Simulation summary

YHfTaO6 (space group P21/c), (001) surface, against: SiC by band alignment (HSE06, as a correction to r2SCAN) (remark: about 0.5 eV less on a face of like energy) -> HSE06 hole injection barrier from cubic SiC 1.94 eV